an O vacancy near the interface of amorphous HfO2 on amorphous In2O3, 2.0 Å into the amorphous HfO2 from interface 1, total charge 0, reaction: the O vacancy + H2 → 2 H on its cations
functional: HSE06
remark: one path at one site in one model; the H2 is bound to the site; not checked against measurements
final-state energy, EFS, with the bare neutral site and H2 in the gas phase as the energy zero: 0.05 eV

near-interface oxygen vacancy in a-Al2O3/a-In3GaZn2O8, 0.6 Å into the amorphous In3GaZn2O8 from interface 2, total charge 0, reaction: the O vacancy + H2 → 2 H on its cations
functional: RPBE
remark: one path at one site in one model; the products have a lower arrangement; not checked against measurements
final-state energy, EFS, with the bare neutral site and H2 in the gas phase as the energy zero: 0.66 eV

an O vacancy near the interface of monoclinic HfO2(001) on amorphous SiO2, 1.5 Å into the monoclinic HfO2 from interface 1, total charge 0, reaction: the O vacancy + H2 → 2 H on its cations
functional: r²SCAN+rVV10
remark: one path at one site in one model; the H2 is bound to the site; not checked against measurements
final-state energy, EFS, with the bare neutral site and H2 in the gas phase as the energy zero: -1.62 eV